Calculated properties

| Formula | Symmetry | System | Method | Remark | C_Q(⁵⁵Mn) [MHz] | η_EFG |
|---|---|---|---|---|---|---|
| beta-Si3N4 | P63/m | Mn on Si's site, charge 0, spin 3/2, about Cs symmetry, nucleus: Mn with 4 N at 1.80 to 1.85 Å, part of the defect and with the most spin | DFT-HSE06 | not checked against measurements | -85.4 | 0.72 |